DFT results

[MACE-MPA-0 (machine-learned potential)] WGeSiO6 (space group P2), +3% uniaxial strain along [001], other dimensions held: elastic strain energy = 4.262 meV/atom, uniaxial normal stress (compression negative) = 2.697 GPa